Calculated properties

Task: estimate the r²SCAN with HSE06's shift result for glassy Si58H42 (2.048 g/cc) (remark: a learned potential made the glass; this method failed a lab check: refractive index).
Answer: refractive index n at λ = 633 nm 3.409

Q: What does r²SCAN with HSE06's shift give for amorphous Zn63In22Al15 oxide (remark: a learned potential made the glass)?
A: The refractive index n at λ = 633 nm is 2.000.

Q: What does r²SCAN with HSE06's shift give for glassy 34.4In2O3–21.9Ga2O3–23.4SnO2–20.3SiO2 (mol%) (remark: a learned potential made the glass)?
A: The refractive index n at λ = 633 nm is 1.949.

Q: What does r²SCAN with HSE06's shift give for amorphous Si73H27 at 1.936 g/cm³ (remark: a learned potential made the glass; this method failed a lab check: refractive index)?
A: The refractive index n at λ = 633 nm is 3.479.

Task: estimate the r²SCAN with HSE06's shift result for glassy 34.2In2O3–53.7ZnO–12.1ZrO2 (mol%) (remark: a learned potential made the glass).
Answer: refractive index n at λ = 633 nm 2.122

Task: estimate the r²SCAN with HSE06's shift result for amorphous Si54N25H21 at 2.555 g/cm³ (remark: a learned potential made the glass; this method failed a lab check: refractive index).
Answer: refractive index n at λ = 633 nm 3.143

Task: estimate the r²SCAN with HSE06's shift result for glassy 76ZnO-24SiO2 (mol%) (remark: a learned potential made the glass).
Answer: refractive index n at λ = 633 nm 1.832

Q: What does r²SCAN with HSE06's shift give for amorphous In92Si8 oxide (remark: a learned potential made the glass)?
A: The refractive index n at λ = 633 nm is 2.089.

Task: estimate the r²SCAN with HSE06's shift result for glassy Si92H8 (2.230 g/cc) (remark: a learned potential made the glass; this method failed a lab check: refractive index).
Answer: refractive index n at λ = 633 nm 4.146

Q: What does r²SCAN with HSE06's shift give for amorphous In55Sn31Ga14 oxide (remark: a learned potential made the glass)?
A: The refractive index n at λ = 633 nm is 2.100.

Q: What does r²SCAN with HSE06's shift give for glassy 45.5In2O3–48.5ZnO–6.1Al2O3 (mol%) (remark: a learned potential made the glass)?
A: The refractive index n at λ = 633 nm is 2.082.

Q: What does r²SCAN with HSE06's shift give for glassy 72.2ZnO–16.7SnO2–7.2Al2O3–3.9Ga2O3 (mol%) (remark: a learned potential made the glass)?
A: The refractive index n at λ = 633 nm is 1.971.